Calculated properties

compound  symmetry  case  theory  cubic anharmonic force as a percentage of the harmonic force at classical thermal displacements  Γ_4ph as a percentage of Γ_total for heat-carrying phonons  percentage of κ_lat carried by phonon coherences
NiKPS4  P42/mnm  300 K  r²SCAN+rVV10  17  18  26
Zn2TeS  Cm  at 600 K  DFT (r2SCAN)  29  26  3
InZnAgTe3  Cm  300 K  r²SCAN+rVV10  23  29  3
barium vanadium sulfide  Cc  600 K  DFT (r2SCAN)  26  18  28
BeLiAs  P4/nmm  300 K  DFT (r2SCAN)  20  10  2
SnPtS  Pca21  600 K  DFT (r2SCAN)  20  10  1
Ga4MnMgSe8  C2  600 K  r²SCAN+rVV10  26  15  5
CsYSe2O6  Pa-3  300 K  DFT (r2SCAN)  17  19  29
Mn3Sr4O10  Cmce  600 K  r²SCAN+U  20  22  50
marcasite-type FeSe2  Pnnm  at 600 K  DFT (r2SCAN)  16  10  1
CaGeO3 wollastonite  P-1  at 300 K  DFT (r2SCAN)  16  17  21
RhLaSr3O6  R-3c  300 K  DFT (r2SCAN)  15  5  12
BiCoO5P  P21/c  300 K  r²SCAN+U  13  9  17
gallium oxide  P63/mmc  300 K  DFT (r2SCAN)  14  6  9
NiBiIO6  P-31c  300 K  DFT (r2SCAN)  14  7  7
Ca4OCl6  P63mc  300 K  DFT (r2SCAN)  19  16  40
MnScGaS4  Pnma  at 600 K  DFT (r2SCAN)  27  15  26
Al4BaO7  C2/c  300 K  DFT (r2SCAN)  14  5  8
MnZr(AsO4)2  I-4m2  at 300 K  r²SCAN+U  15  8  6
In4MnCuS8  R3m  600 K  DFT (r2SCAN)  29  14  18
MoZrO4  C2/m  600 K  r²SCAN+U  20  9  6
Ga2CuAsS2  I-4m2  600 K  DFT (r2SCAN)  27  22  4
lithium europium tetraphosphate  C2/c  600 K  DFT (r2SCAN)  18  24  34
terbium manganite  Pnma  300 K  r²SCAN+U  15  6  7